First-principles data

At the DFT (r2SCAN) level, SrPd8P2 [C2/m] shows a maximum ρλ over the transport axes of 28.4 ×10⁻¹⁶ Ω m².
According to DFT (r2SCAN), Ag₆GeF₁₂ [R-3, rhombohedral] has a maximum ρλ over the transport axes of 335 ×10⁻¹⁶ Ω m² and a spin polarization of the current of -100 %.
At the DFT (r2SCAN) level, PuRuSb [P-62m, hexagonal] shows a maximum ρλ over the transport axes of 45.3 ×10⁻¹⁶ Ω m² and a spin polarization of the current of -66 %.
At the DFT (r2SCAN) level, LiBaGe₂ [Pnma, orthorhombic] shows a maximum ρλ over the transport axes of 354 ×10⁻¹⁶ Ω m².
According to r²SCAN+rVV10, La₆CuSb₂ [P-62m, hexagonal] has a maximum ρλ over the transport axes of 47.5 ×10⁻¹⁶ Ω m² and a spin polarization of the current of 66 %.
At the DFT (r2SCAN) level, Ag7S2F2 [C2/m] shows a maximum ρλ over the transport axes of 263 ×10⁻¹⁶ Ω m².
At the r²SCAN+rVV10 level, ZrTaTe₄ [C2/m, monoclinic] shows a maximum ρλ over the transport axes of 117 ×10⁻¹⁶ Ω m².
According to DFT (r2SCAN), Mg8Pt2Zn [Immm] has a maximum ρλ over the transport axes of 17.5 ×10⁻¹⁶ Ω m².
According to DFT (r2SCAN), CaRhSn2 [Cmcm] has a maximum ρλ over the transport axes of 24.6 ×10⁻¹⁶ Ω m².
At the DFT (r2SCAN) level, Sc4AuC3 [P63/mmc] shows a maximum ρλ over the transport axes of 109 ×10⁻¹⁶ Ω m².
At the DFT (r2SCAN) level, Mg₃Zn₂In [P4/mmm, tetragonal] shows a maximum ρλ over the transport axes of 9.43 ×10⁻¹⁶ Ω m².
At the r²SCAN+rVV10 level, Sr₆IrSb₂ [P-62m, hexagonal] shows a maximum ρλ over the transport axes of 273 ×10⁻¹⁶ Ω m².
At the DFT (r2SCAN) level, YNiCu₂ [Cmcm, orthorhombic] shows a maximum ρλ over the transport axes of 34.9 ×10⁻¹⁶ Ω m².
At the r²SCAN+rVV10 level, SrPd2Bi3 [C2/m] shows a maximum ρλ over the transport axes of 45.5 ×10⁻¹⁶ Ω m².
According to DFT (r2SCAN), MgGa₅ [Cmmm, orthorhombic] has a maximum ρλ over the transport axes of 8.81 ×10⁻¹⁶ Ω m².
At the DFT (r2SCAN) level, Ti₅TaNb₂ [Cm, monoclinic] shows a maximum ρλ over the transport axes of 10.1 ×10⁻¹⁶ Ω m².